Computed values

formula  symmetry  case  method  remark  surface energy [J/m²]
Ta3MoGa2C2  P3m1  (11-20) surface, 7.7 Å film  vdW-DF3-opt1  doubtful: it includes the strain energy of another functional's geometry  2.8
tetragonal PdHf4  I4/mmm  (110) face, film thickness 9.0 Å  BLYP  doubtful: it includes the strain energy of another functional's geometry  1.4